DFT results

formula, space group, method, remark, highest optical phonon frequency at Γ [cm-1]
monoclinic Ge₁₀SiC, "Cm, No. 8", PET-OMAD-S (machine-learned potential), without LO-TO splitting, 541